Simulation summary

r²SCAN gives a Zn atom (bonded to 4 O; 4.00 Å from the defect) at an O vacancy holding two H (charge 0; as two H on metals; the missing O was bonded to 2 In and 2 Zn; nearest metals Zn at 1.9 Å, Zn at 2.3 Å, In at 2.4 Å, In at 2.6 Å and Zn at 2.7 Å) in amorphous indium zinc oxide with an atomic In:Zn ratio of 1:3 (remark: such values missed their lab check; a learned potential made the glass; includes a lasting rearrangement of the glass) a ⁶⁷Zn C_Q of 13.8 MHz and an electric field gradient asymmetry parameter of 0.74. HSE06 on r2SCAN geometries predicts that a Zn atom (bonded to 3 O; to 4 O without the defect; 2.61 Å from the defect) at an O vacancy (charge 0; the missing O was bonded to 1 Ga and 3 Zn; nearest metals Ga at 1.6 Å, Zn at 1.7 Å, Zn at 2.5 Å, Zn at 2.6 Å and Zn at 3.7 Å) in low-density amorphous InGaZnO$_{4}$ (5.24 g/cm³) (remark: such values missed their lab check; a learned potential made the glass) has a ⁶⁷Zn C_Q of -50.0 MHz. r2SCAN with semicore states gives a Zn atom (bonded to 4 O at 1.90 to 2.08 Å) in amorphous phase of In-Ga-Zn-O with 1:3:6 cation stoichiometry (defect-free, quenched sample 3) (remark: such values missed their lab check; a learned potential made the glass) a ⁶⁷Zn C_Q of -15.6 MHz. r²SCAN gives a Zn atom (bonded to 4 O; 3.83 Å from the defect) at interstitial H (charge -1; as H on metal; nearest metals Zn at 1.6 Å, Zn at 1.7 Å, Zn at 2.2 Å, Zn at 2.8 Å and Zn at 3.2 Å) in amorphous Ga-Zn oxide (Ga:Zn = 1:5) (remark: such values missed their lab check; a learned potential made the glass; usually not the lowest form at this charge; includes a lasting rearrangement of the glass; the sign means little, as η is near 1) a ⁶⁷Zn C_Q of 17.8 MHz and an electric field gradient asymmetry parameter of 0.91. HSE06 on r2SCAN geometries predicts that a Zn atom (bonded to 4 O; 3.95 Å from the defect) at an O vacancy (charge 0; the missing O was bonded to 1 In, 1 Ga and 2 Zn; nearest metals Zn at 1.6 Å, In at 1.9 Å, Zn at 2.3 Å, Ga at 2.5 Å and Zn at 3.2 Å) in amorphous phase of In-Ga-Zn-O with 1:1:2 cation stoichiometry (remark: such values missed their lab check; a learned potential made the glass; it may ionize in a larger cell; includes a lasting rearrangement of the glass) has a ⁶⁷Zn C_Q of 34.5 MHz. LAK on r2SCAN geometries gives a Zn atom (bonded to 4 O; 3.60 Å from the defect) at an O vacancy holding one H (charge -1; as H on metal; the missing O was bonded to 1 In, 1 Ga and 1 Zn; nearest metals Ga at 1.8 Å, Zn at 2.1 Å, In at 2.7 Å, In at 3.0 Å and Zn at 3.0 Å) in amorphous phase of In-Ga-Zn-O with 5:1:6 cation stoichiometry (remark: such values missed their lab check; a learned potential made the glass; it may ionize in a larger cell; metals trap two of the electrons, and in HSE06 such forms are almost never as stable as charge +1; includes a lasting rearrangement of the glass) a ⁶⁷Zn C_Q of 25.8 MHz. HSE06 on r2SCAN geometries gives a Zn atom (bonded to 4 O at 1.89 to 2.07 Å) (the higher in coupling of 2 such) in amorphous In-Ga-Zn oxide (In:Ga:Zn = 2:1:1) (defect-free, quenched sample 7) (remark: such values missed their lab check; a learned potential made the glass) a ⁶⁷Zn C_Q of 27.9 MHz. r²SCAN predicts that a Zn atom (bonded to 4 O; 2.07 Å from the defect) at an O vacancy (charge +2; the missing O was bonded to 3 In and 1 Zn; nearest metals Zn at 2.1 Å, In at 2.4 Å, In at 2.6 Å, In at 2.7 Å and Zn at 2.8 Å) in amorphous indium zinc oxide with an atomic In:Zn ratio of 1:1 (remark: such values missed their lab check; a learned potential made the glass) has a ⁶⁷Zn C_Q of 19.4 MHz and an electric field gradient asymmetry parameter of 0.56.